First-principles data

Formula	Space group	System	Method	Result
Hf$_{4}$NbN$_{4}$ (hafnium niobium nitride)	#87	neutral hafnium vacancy, 36-atom simulation cell	r2SCAN-L	DOS near E$_{F}$ (about ±0.4 eV) 0.374 states/eV per atom
Ba$_{9}$In$_{4}$N (barium indium nitride)	#2	-	HISS	DOS near E$_{F}$ (about ±0.4 eV) 0.869 states/eV per atom
MnFeAl$_{12}$ intermetallic	#38	neutral aluminum vacancy (next to 9 Al, 1 Fe and 1 Mn), 28-atom simulation cell	DFT-HSE06	DOS near E$_{F}$ (about ±0.4 eV) 0.249 states/eV per atom
Sc$_{4}$Au$_{2}$CuGa intermetallic	#166	zinc on the gallium site, 1 out of 4	HISS	DOS near E$_{F}$ (about ±0.4 eV) 0.442 states/eV per atom
Zr2IrNiGe4	Pm	-	DFT-PBEsol	DOS near E$_{F}$ (about ±0.4 eV) 0.415 states/eV per atom
Mn5Si3	P63/mcm	Sb substituting for Si, 16.7% Sb	DFT-PBEsol	DOS near E$_{F}$ (about ±0.4 eV) 0.887 states/eV per atom; electron spin polarization in an energy window around E$_{F}$ 2.24 %; cell spin magnetic moment 20.93 μ_B; maximum site-projected spin moment 3.168 μ_B
CrAl$_{3}$ intermetallic	#139	-	DFT-r2SCAN	DOS near E$_{F}$ (about ±0.4 eV) 0.283 states/eV per atom; maximum site-projected spin moment 2.861 μ_B
MgHfZr$_{6}$ intermetallic	#123	neutral magnesium antisite on the zirconium site (next to 4 Hf and 8 Zr), 32-atom simulation cell	DFT-PBEsol	DOS near E$_{F}$ (about ±0.4 eV) 1.173 states/eV per atom
Hf$_{2}$TiNi$_{4}$Si$_{4}$ (hafnium titanium nickel silicide)	#71	neutral silicon antisite on the nickel site, 33-atom simulation cell	r2SCAN+rVV10	DOS near E$_{F}$ (about ±0.4 eV) 0.434 states/eV per atom
BaCoSi (barium cobalt silicide)	#129	neutral barium interstitial, 24-atom simulation cell	DFT-PBEsol	DOS near E$_{F}$ (about ±0.4 eV) 0.755 states/eV per atom; maximum site-projected spin moment 0.000 μ_B
Ta$_{2}$GaC MAX phase	-	-	HSE12	DOS near E$_{F}$ (about ±0.4 eV) 0.256 states/eV per atom
Mg2Pt5Au	Pbam	neutral Au vacancy, 32-atom cell	DFT-HSE06	DOS near E$_{F}$ (about ±0.4 eV) 0.563 states/eV per atom